r²SCAN+rVV10 gives a Fe adatom on Cu(111) a shortest interatomic distance to Cu at the top of the lowest hopping barrier of 2.33 Å, a Δz from the clean surface's topmost atom, at the saddle point of the hop with the lowest activation energy of 1.83 Å, a QTAIM (Bader) charge at the saddle point of the lowest-barrier hop of 0.36 e and a size of the adatom's Hirshfeld spin moment at the activated state of the easiest hop of 3.38 μ_B.